reaction Ru(Me-amd)2(CO)2(g) + 1/2 SiH(CH3)3(g) → Ru(s) + 1/2 Si(CH3)3(N(C(CH3)(NCH3))(CH3))(g) + 2 CH3NHCHCH2(g) + 2 CO(g) + 1/2 N2(g), Me-amd: N,N'-dimethylacetamidinate | optB88-vdW//rev-vdW-DF2 (remark: this method missed its lab check, putting depositions too far uphill) | ΔG_rxn (200 °C, each gas at 1 bar): -0.08 eV
reaction CoCp2(g) + 2 SiH3N(CH3)2(g) → CoSi2(s) + 2 CH3NCH2(g) + 5 C2H2(g) + 4 H2(g) | RPBE//rev-vdW-DF2 (remark: this method missed its lab check, putting depositions too far uphill) | electronic contribution to the reaction energy: 10.25 eV | ΔG_rxn (200 °C, each gas at 1 bar): 3.91 eV | ΔG_rxn (300 °C, each gas at 1 bar): 2.77 eV | ΔG_rxn (400 °C, each gas at 1 bar): 1.62 eV
a 4-atom Re cluster on Ti(0001), lowest flat-lying form | GGA-PBEsol (remark: the program warned about an electronic state; the slab's magnetism may be an artefact) | minimum intra-cluster Re-Re bond length: 2.51 angstrom | minimum distance to surface Ti atoms: 2.40 angstrom | Hirshfeld-partitioned net spin moment on the supported cluster: 0.0 Bohr magnetons | metal–support adhesion energy of the whole cluster, with the free cluster held in its adsorbed shape (positive if bound): 18.65 eV
clean monoclinic HfO2(-111) surface, surface Hf atom (bonded to 6 O, and to O of the adsorbate; 1.3 Å below the adsorbate-free surface's top heavy atom) beside reacted SiMe3(OH) (split into C3H9OSi (on Hf) and H (on O)), surface coverage 0.76 nm⁻² | r2SCAN ΔSCF on r2SCAN+rVV10 geometries (remark: its lab check passed, but had no case like this; other products may be lower; less sure for a transition metal in a compound) | Hf 4f7/2 chemical shift referenced to the substrate's own Hf 4f7/2 line: -0.26 eV | initial-state Hf 4f7/2 chemical shift referenced to the substrate signal: -0.38 eV | screening component of the substrate-referenced hafnium 4f7/2 binding-energy shift: 0.12 eV